{"formula": "AgBi3O6", "sg": "P2/m, #10", "xc": "r2SCAN meta-GGA", "shear modulus [GPa]": 32.5, "Young's modulus [GPa]": 86.7, "Poisson ratio": 0.33, "density [g/cm³]": 9.01, "hydrostatic bulk modulus [GPa]": 77.2, "universal anisotropy index": 1.7}
{"formula": "AuBrF6", "sg": "P21", "xc": "r2SCAN+rVV10", "shear modulus [GPa]": 7.4, "Young's modulus [GPa]": 19.6, "Poisson ratio": 0.31, "density [g/cm³]": 5.35, "hydrostatic bulk modulus [GPa]": 17.2, "universal anisotropy index": 1.7}
{"formula": "BaTi4Se8", "sg": "R-3m", "xc": "r2SCAN+rVV10", "shear modulus [GPa]": 22.3, "Young's modulus [GPa]": 55.6, "Poisson ratio": 0.25, "density [g/cm³]": 4.54, "hydrostatic bulk modulus [GPa]": 34.9, "universal anisotropy index": 1.7}
{"formula": "Rb2SiF6 (rubidium fluorosilicate)", "sg": "Fm-3m, #225", "xc": "r2SCAN meta-GGA", "shear modulus [GPa]": 9.4, "Young's modulus [GPa]": 24.7, "Poisson ratio": 0.31, "density [g/cm³]": 3.50, "hydrostatic bulk modulus [GPa]": 22.1, "universal anisotropy index": 0.04, "measured": "density 3.332 g/cm³"}